First-principles data

formula	symmetry	system	functional	remark	result
YMn9Si2	I41/amd, no. 141	-	r²SCAN	-	μ$_{0M}$ 0.26 T; spin polarization ratio at the Fermi level -4 %
Mg$_3$Ga$_2$Cl$_8$	#12	-	r2SCAN+rVV10	-	hole eff. mass (9° from a) 0.66 mₑ; effective mass of holes at 9° to the ab-plane normal 1.6 mₑ; hole effective mass along [010] 4.8 mₑ
Sr2SmCu2TaO8	#123	-	r2SCAN+U	4f levels left out	energy above hull (E$_{hull}$) 19 meV per atom; crystallographic density D$_x$ 7.11 g cm⁻³; total magnetization excluding 4f moments 0.00 μB per formula unit; E$_{form}$ (SOC) -2.713 eV/atom
Sr2Pt3InSi4	P-4m2	-	r²SCAN	-	5d-projected electron count per Pt site in the occupied bands 9.0; E$_F$-referenced center of mass of the occupied Pt 5d partial DOS -4.00 eV; 5s-projected electron count per In site in the occupied bands 1.0; E$_F$-referenced center of mass of the occupied In 5s partial DOS -6.86 eV; 5p-projected electron count per In site in the occupied bands 2.3; E$_F$-referenced center of mass of the occupied In 5p partial DOS -4.29 eV
Tl$_2$PuBr$_6$	#162	-	r2SCAN+rVV10	-	avg. Bader charge (Tl) 0.70 e; avg. Bader charge (Pu) 2.05 e; avg. Bader charge (Br) -0.57 e
Sr2Ca6Mn7TiO24	P1	-	r2SCAN+U	-	electron effective mass at 6° from [101] 0.42 mₑ; electron effective mass at 6° from [10$\bar{1}$] 0.43 mₑ; electron effective mass along b 16 mₑ
Rb$_2$MgNiH$_6$	#164	-	r²SCAN	-	m$_h$* (ab plane) 2.3 mₑ; c-axis hole mass m$_h$,c 4.8 mₑ
trichlorosulfonium hexachloroantimonate	#166	-	r2SCAN + SOC	-	r2SCAN band gap with spin-orbit coupling 2.11 eV
SrCaMg2Si2	P-3m1	-	r²SCAN	-	4d-projected local density of states at the Fermi level per eV per strontium atom 0.16; 3d-projected local density of states at the Fermi level per eV per calcium atom 0.082; 3p-projected local density of states at the Fermi level per eV per silicon atom 0.087
Zn2(PO4)F	C2/c	-	r²SCAN	-	V$_{zz}$ at the P nucleus -0.59 ×10²¹ V/m²; quadrupole asymmetry parameter for phosphorus 0.79; V$_{zz}$ at the F nucleus 7.32 ×10²¹ V/m²; quadrupole asymmetry parameter for fluorine 0.28
YNiIr$_2$Al$_4$	#166	-	r²SCAN	-	Fermi-level DOS including spin-orbit effects 0.47 per eV per atom; cohesive energy including spin-orbit coupling 5.28 eV/atom
YAlSe3	Cmc21	-	r2SCAN+rVV10	-	B/G 2.08; speed of longitudinal sound waves 3.46 km/s; shear wave velocity 1.87 km/s; average speed of sound 2.09 km/s; Debye temperature (Θ$_D$) 207 K; glass limit of κ$_{lat}$ 0.44 W/m-K
La$_2$Cu$_4$InAl$_3$	#115	-	r²SCAN	-	volume per atom 19.4 Å³/atom
SrPd$_2$Al$_8$	#12	-	r²SCAN	-	density of states at the Fermi level 0.26 per eV per atom
FeNF$_2$	#12	-	r2SCAN+U+rVV10	-	c-axis hole mass m$_h$,c 11 mₑ; hole effective mass along [010] 12 mₑ
KCo$_4$(PO$_4$)$_3$	#58	-	r2SCAN+U	-	volume per atom 12.3 Å³/atom
CaLaRu$_6$B$_4$	#47	-	r²SCAN	-	net spin moment 0.00 μ_B/atom
CsRbSiSe$_2$S	#12	-	r2SCAN+rVV10	-	calculated direct band gap 2.94 eV
SrPd2Al10	Cmcm	-	r²SCAN	-	imaginary part of the dielectric constant due to interband transitions at 0.5 eV 135; imaginary part of the dielectric constant due to interband transitions at 0.75 eV 83; imaginary part of the dielectric constant due to interband transitions at 1 eV 60; imaginary part of the dielectric constant due to interband transitions at 1.25 eV 51; imaginary part of the dielectric constant due to interband transitions at 1.5 eV 45; imaginary part of the dielectric constant due to interband transitions at 2 eV 30
Sr$_2$LaGaSe$_5$	#36	-	r2SCAN+rVV10 shifted to the HSE06 gap	-	RI at 589 nm (along a) 2.76; refractive index at 589 nm for light polarized along b 2.62; real part of the refractive index for E ∥ c at 589 nm 2.80
Ru$_4$PdAl$_5$	#123	ruthenium-99 Mössbauer spectra	r²SCAN	-	average isomer shift relative to Ru metal -0.40 mm/s
C$_2$H$_8$Ag$_2$ClN$_5$O$_3$S$_2$	#2	-	r2SCAN+rVV10	-	avg. Bader charge (Ag) 0.46 e; avg. Bader charge (C) 1.12 e; avg. Bader charge (O) -0.59 e; avg. Bader charge (N) -0.88 e; avg. Bader charge (H) 0.50 e; avg. Bader charge (S) -0.16 e
La$_3$Zn$_4$Si$_4$	#71	-	r²SCAN	-	real part of the dielectric function at 633 nm 8.1; optical dielectric constant (imaginary part, 633 nm) 19
Y3Zn4Ga4	Immm	-	r²SCAN	-	imaginary part of the dielectric constant due to interband transitions at 3 eV 14; imaginary part of the dielectric constant due to interband transitions at 5 eV 9.3
perovskite YRuO$_3$	-	-	r²SCAN	-	electron effective mass m$_e$* along the a direction 2.5 mₑ; electron mass parallel to the c-axis 2.7 mₑ; electron effective mass along b 3.9 mₑ
Pt$_4$CuGa	#12	-	r²SCAN	-	C$_{46}$ 8.4 GPa
YAuAl$_4$Ge$_2$	#166	-	r²SCAN	-	Fermi-level DOS including spin-orbit effects 0.19 per eV per atom
Tl3AgCr4O14	C2/c	-	r²SCAN	-	avg. Bader charge (Tl) 0.90 e; avg. Bader charge (Ag) 0.91 e; avg. Bader charge (Cr) 2.17 e; avg. Bader charge (O) -0.88 e
BaGa$_4$O$_7$	#176	-	r²SCAN	-	m$_h$* (ab plane) 1.9 mₑ; c-axis hole mass m$_h$,c 11 mₑ
calcium selenogallate	#97	-	HSE06	-	calculated direct band gap 2.84 eV; calculated SOC-corrected band gap 2.59 eV
ThI2Cl2	C2/m, no. 12	-	r2SCAN+rVV10	-	hole effective mass along [010] 1.1 mₑ; m$_h$* at 25° from [10$\bar{1}$] 3.3 mₑ; m$_h$* at 4° from [101] 7.4 mₑ
Y$_2$NiRh$_3$	#166	-	r²SCAN	-	first-neighbor distance r(Ni–Rh) 2.57 angstrom; first-neighbor distance r(Y–Rh) 2.96 angstrom